DFT results

compound, symmetry, method, result, observed
aluminum(III) oxide (Al2O3), Pnma, r²SCAN, density ρ 3.164 g/cm3; average nearest-neighbor distance 1.782 Å; lattice parameter along the a axis 5.367 Å; cell parameter along the b axis 2.797 Å; unit-cell parameter c 14.26 Å; mean radius of the first coordination shell around the aluminum site 2.233 Å, "Al2O3 (corundum, R-3c): density 4 g/cm³ (ruby)"
Sn6SiS4O4, F-43m, r2SCAN+rVV10, density ρ 5.021 g/cm3; average nearest-neighbor distance 2.212 Å; lattice parameter along the a axis 10.72 Å; mean nearest-neighbor distance dNN(O) 1.665 Å; mean nearest-neighbor distance dNN(S) 2.486 Å, -
La2LiZnSi2, P-6m2, r²SCAN, density ρ 4.951 g/cm3; average nearest-neighbor distance 2.754 Å; lattice parameter along the a axis 4.375 Å; unit-cell parameter c 8.219 Å; mean distance d_avg of the 3 nearest atoms from the Li site 2.526 Å, -
calcium selenogallate (CaGa2Se4), P-42m, HSE, density ρ 4.025 g/cm3; average nearest-neighbor distance 2.488 Å; lattice parameter along the a axis 5.489 Å; unit-cell parameter c 6.783 Å; mean distance d_avg of the 4 nearest atoms from the Ca site 2.836 Å, "CaGa2Se4 (BaIn2Se4 type, Fddd): density 4.68 g/cm³ (directly measured density)"
SrGeBr, R-3m, r²SCAN, density ρ 4.260 g/cm3; average nearest-neighbor distance 2.889 Å; lattice parameter along the a axis 4.279 Å; unit-cell parameter c 35.42 Å; mean distance d_avg of the 4 nearest atoms from the Br site 3.299 Å, -
CaLaNb2O6, R32, r²SCAN, density ρ 5.967 g/cm3; average nearest-neighbor distance 2.125 Å; lattice parameter along the a axis 5.728 Å; unit-cell parameter c 13.54 Å; mean distance d_avg of the 6 nearest atoms from the Nb site 2.048 Å, -
MgCdCu4O6, Pmm2, r²SCAN, density ρ 6.256 g/cm3; lattice parameter along the a axis 3.996 Å; cell parameter along the b axis 9.767 Å; unit-cell parameter c 3.311 Å; mean Mg–neighbor distance (6 nearest neighbors) 2.135 Å; mean Cd–neighbor distance (6 nearest neighbors) 2.347 Å, -
ordered Hf2.5Zr0.5C, C2/m, r²SCAN, density ρ 11.36 g/cm3; average nearest-neighbor distance 2.262 Å; lattice parameter along the a axis 5.624 Å; cell parameter along the b axis 9.802 Å; unit-cell parameter c 5.624 Å; lattice angle β of the conventional cell 108.1 deg, -
CaLa2SiO6, R-3, r²SCAN, density ρ 5.929 g/cm3; average nearest-neighbor distance 1.972 Å; lattice parameter along the a axis 5.662 Å; unit-cell parameter c 13.38 Å; mean distance d_avg of the 6 nearest atoms from the Ca site 2.245 Å, -
ZrPtPb, F-43m, r²SCAN, density ρ 12.13 g/cm3; average nearest-neighbor distance 2.799 Å; lattice parameter along the a axis 6.465 Å; mean distance d_avg of the 4 nearest atoms from the Pb site 2.799 Å, -
HfZrTi2Si2, Cm, r²SCAN, density ρ 6.755 g/cm3; average nearest-neighbor distance 2.654 Å; lattice parameter along the a axis 9.001 Å; cell parameter along the b axis 5.088 Å; unit-cell parameter c 6.372 Å; lattice angle β of the conventional cell 134.7 deg, -
PdNi2ZnCd2, I4mm, r²SCAN, density ρ 9.859 g/cm3; average nearest-neighbor distance 2.627 Å; lattice parameter along the a axis 4.118 Å; unit-cell parameter c 20.42 Å; mean Zn–neighbor distance (13 nearest neighbors) 2.752 Å; mean Cd–neighbor distance (13 nearest neighbors) 2.806 Å, -